With r²SCAN, we obtain for MoBe in Pm-3m a formation energy of 0.23 eV per atom.
With r²SCAN, we obtain for Mn2FeSn3 in Cmmm a formation energy of -0.02 eV per atom.
Calculations on orthorhombic La₄N₃H in Cmmm, orthorhombic with r²SCAN yield a formation energy of -1.29 eV per atom.
Calculations on monoclinic ZnTeO₄ in P2/c, monoclinic with r2SCAN+rVV10 yield a formation energy of -1.32 eV per atom.
With r²SCAN, we obtain for orthorhombic Gd₃GaO in Pnma, orthorhombic a formation energy of -1.54 eV per atom.
Calculations on hexagonal Zr₅Sn₃O in P6₃/mcm, hexagonal (spin-unpolarized) with r²SCAN yield a formation energy of -1.14 eV per atom.
With r²SCAN, we obtain for cubic Mg₃ZnSe₄ in P-43m, cubic a formation energy of -1.30 eV per atom.
Calculations on rhombohedral CdAlBiTe in R3m, rhombohedral with r2SCANh yield a formation energy of -0.33 eV per atom.